Computed values

When SrPd (Pm-3m, cubic) is calculated with r2SCAN+rVV10, the D_calc is 6.48 g/cm³, the signed distance to the hull of all other phases (positive above) is 65 meV per atom, the crystal binding energy relative to isolated atoms is 3.71 eV atom⁻¹ and the DOS at EF is 0.31 per eV per atom.

We ran r2SCAN meta-GGA on SrRu₃C(1 1 0) (Pm-3m, cubic) and found that its E_vac − EF is 3.19 eV.

We ran DFT (PBE) on CsPtSi(0 0 1) (P4/nmm, tetragonal) and found that its E_vac − EF is 1.80 eV.

When BP doped to 10^19.6 cm⁻³ with beryllium, grown at 1100 °C in 10^−1 bar of hydrogen with the anion chemical potential a fraction 0.5 of the way from the anion-poor to the anion-rich limit, and subsequently annealed at 700 °C is calculated with r2SCAN (remark: in holes, at the solubility limit), the doping limit in cm⁻³ (log10) is 19.13.

We ran r2SCAN on zinc-doped CuAlS₂ with a dopant concentration of 10^16 cm⁻³, annealed at 400 °C after growth at 950 °C, an anion share of 1, a copper share of 1 and a hydrogen partial pressure of 10^−2 bar (remark: hydrogen from H2 or its compound with the anion, whichever gives it the lower chemical potential) and found that its dopant supersaturation is -1.28 eV.

When MoB₂P₄ (R3m, rhombohedral) is calculated with HSE06 with spin-orbit coupling, the theoretical band gap is 1.09 eV.

We ran HSE06 hybrid DFT on Cs₂LiAlCl₆ (P-3m1, trigonal) and found that its theoretical band gap is 6.23 eV.

We ran r2SCAN+rVV10 on SrAl₄ (I4/mmm, tetragonal) and found that its atomic volume is 22.1 Å^3/atom.